compound & symmetry & case & functional & remark & result \\
\hline
Ir5InGa4 & P4/mmm & (110) surface, 6.3 Å film & DFT (PBEsol) & - & workfunction 4.98 eV \\
Ru$_{3}$RhPt$_{2}$ & P3m1, no. 156 & - & hybrid DFT (HSE06) & - & density of states within about 0.2 eV of the Fermi energy 0.788 states/eV per atom \\
WSTe & - & neutral Te-on-W antisite (12-fold site) in a sheet, 36-atom cell & HISS+SOC & - & theoretical largest E$_{g}$ near the Fermi energy 0.660 eV \\
Zn$_{2}$WCu$_{12}$ & C2/m, no. 12 & - & PET-OMat-S (machine-learned potential) & - & G$_{VRH}$ 37.91 GPa; E$_{Hill}$ 104.2 GPa; ω$_{max}$(Γ) of the simulation cell 237.8 cm^-1; mixing enthalpy with respect to R$\bar{3}$m WCu$_{4}$ and R$\bar{3}$m ZnCu$_{4}$ 98.18 meV atom⁻¹; Poisson's ratio (Hill) 0.374; polycrystalline P-wave velocity 4.455 km/s \\
Co$_{4}$Ni$_{5}$ & I4/mmm, no. 139 & (100) facet, d$_{slab}$ = 7.4 Å & DFT (LDA) & - & workfunction 4.52 eV \\
Pt$_{4}$CuGa & C2/m, no. 12 & (100) facet, d$_{slab}$ = 16.5 Å & vdW-DF2 & doubtful: it includes the strain energy of another functional's geometry & specific surface energy 1.18 J m⁻² \\
TaO2F & Imma & Hf substituting for Ta, 1 in 8 & DFT (r2SCAN) & - & cell length a 5.642 Å; unit cell dimension b 7.721 Å; c 5.654 Å; average of the 6 shortest interatomic distances from the doping site 2.034 Å; relative change in mean atomic volume 1.495 % \\
Ga$_{2}$Al$_{3}$P$_{5}$ & R3m, no. 160 & (11$\bar{2}$0) facet, d$_{slab}$ = 7.7 Å & TPSS & doubtful: it includes the strain energy of another functional's geometry & specific surface energy 0.84 J m⁻² \\
BaAg2SiSe2Te2 & C2 & (100) surface, 11.0 Å film & vdW-DF-cx & doubtful: the cells may differ in a second way, such as a distortion that only some of them made, so their differences needn't come from the stated change & ionization potential 5.02 eV \\
dinickel orthosilicate spinel & - & Pd$_{\mathrm{Ni}}$, sublattice concentration 1/8 & DFT (r2SCAN) & - & cell length a 8.106 Å; average of the 6 shortest interatomic distances from the doping site 2.179 Å; relative change in mean atomic volume 2.421 % \\
Hf$_{3}$ZrSe$_{3}$Te$_{5}$ & P3m1, no. 156 & Bi$_{\mathrm{Te}}$ (site 1 of 5), sublattice concentration 1/20 & optB88-vdW & - & density of states within about 0.4 eV of the Fermi energy 0.229 states/eV per atom \\
Hf4ZnN2S & P-6m2 & neutral N interstitial, 32-atom cell, from the pure elements & DFT (PBEsol) & - & defect formation enthalpy ΔH$_{f}$ -0.85 eV \\